| Compound | Case | Functional | Remark | ΔE_B(Ga 1s, initial state) with respect to the pristine-film Ga average [eV] | Defect-induced initial-state shift in the Ga 1s binding energy of the same atom [eV] |
|---|---|---|---|---|---|
| low-density amorphous InGaZnO4 (5.53 g/cm³) | Ga atom (bonded to 4 O; 3.98 Å from the defect) at an O vacancy holding one H (charge -1; as H on metal; the missing O was bonded to 3 In and 1 Ga; nearest metals Ga at 1.9 Å, In at 2.6 Å, In at 2.7 Å, In at 3.1 Å and Ga at 3.2 Å) | r²SCAN | not checked against measurements; a learned potential made the glass; metals trap two of the electrons, and in HSE06 such forms are almost never as stable as charge +1; includes a lasting rearrangement of the glass; without the cell's charged background, about 0.2 eV higher per unit of positive charge; with the core hole its sign may differ | 0.18 | 0.09 |